Simulation summary

clean ruthenium (0001) surface, reaction [CH3S]* + HfCp(NMe2)3 → NMe2* + [CH3S]Hf(C5H5)(NMe2)2 (HfCp(NMe2)3 = (cyclopentadienyl)tris(dimethylamido)hafnium) at a full inhibitor layer of methanethiol (bound by MeSH → CH3S* + ½ H2; 6.3 per nm²), 1.57 nm² cell
functional: r2SCAN+rVV10
remark: not checked against measurements; from a constrained structure, not a true saddle
transition-state energy (relative to the separated reactants): 2.41 eV
activation barrier (from the adsorbed state): 3.11 eV

the gas-phase ligand exchange Ga(CH3)3 + Si2H6 → GaH(CH3)2 + CH3SiH2SiH3
functional: transition-state theory with Eckart tunneling on ωB97M-V//ωB97X-D3(BJ)
remark: not checked against measurements
log10 of the rate constant in cm³ molecule⁻¹ s⁻¹ (100 °C, high-pressure limit): -30.9
log10 of the rate constant in cm³ molecule⁻¹ s⁻¹ (200 °C, high-pressure limit): -27.4
log10 of the rate constant in cm³ molecule⁻¹ s⁻¹ (300 °C, high-pressure limit): -25.2
log10 of the rate constant in cm³ molecule⁻¹ s⁻¹ (400 °C, high-pressure limit): -23.5